First-principles data

formula	symmetry	functional	result	experiment
HfMo2O5	Pc	DFT (r2SCAN)	mass per unit volume 8.13 g/cm^3; energy relative to the most stable decomposition products 104 meV per atom; atomization energy per atom 6.49 eV atom⁻¹; electronic DOS g(E_F) 0.15 per eV per atom	-
CuAuGeSe3	Pca21	r2SCAN+rVV10	mass per unit volume 6.66 g/cm^3; energy relative to the most stable decomposition products 58 meV per atom; atomization energy per atom 3.54 eV atom⁻¹	-
B20 CoSi	P213	DFT (r2SCAN)	mass per unit volume 6.86 g/cm^3; energy relative to the most stable decomposition products -104 meV per atom; atomization energy per atom 5.18 eV atom⁻¹; electronic DOS g(E_F) 0.14 per eV per atom	density = 6.5 g/cm³ (B20)
Ga8Si	Imma	DFT (r2SCAN)	mass per unit volume 5.63 g/cm^3; energy relative to the most stable decomposition products 42 meV per atom; atomization energy per atom 3.00 eV atom⁻¹; electronic DOS g(E_F) 0.12 per eV per atom	-
Li2FeF4	I4/m	r2SCAN+U	mass per unit volume 2.45 g/cm^3; energy relative to the most stable decomposition products 139 meV per atom	-
CoBrF	Pmn21	r2SCAN+rVV10	mass per unit volume 4.57 g/cm^3; energy relative to the most stable decomposition products 161 meV per atom; atomization energy per atom 3.72 eV atom⁻¹	-
CuSn3As5	P1	r2SCAN+rVV10	mass per unit volume 5.68 g/cm^3; energy relative to the most stable decomposition products 30 meV per atom; atomization energy per atom 3.37 eV atom⁻¹; electronic DOS g(E_F) 0.04 per eV per atom	-
Bi6Po2Te4Se3	C2/m	r2SCAN+D4	mass per unit volume 7.95 g/cm^3; energy relative to the most stable decomposition products -2 meV per atom	-